According to rev-vdW-DF2, AlClI2 adsorbed on Al/Ni-terminated NiAl(110) (remark: a pose with a barely broken bond is lower; some starts fell apart, so it may be short-lived) has a minimum adsorbate–surface Al–Ni distance of 2.30 Å, a shortest Al_ads–Al_surf distance of 3.06 Å, a minimum adsorbate–surface Cl–Al distance of 2.78 Å, a minimum adsorbate–surface I–Al distance of 3.08 Å, a minimum adsorbate–surface I–Ni distance of 2.81 Å and a d(Al–Cl) in the adsorbate of 2.20 Å.